DFT results

r²SCAN predicts that rhombohedral bismuth selenide (Bi2Se3) (space group R-3c) has a share of Bi s in the valence edge of 11 %.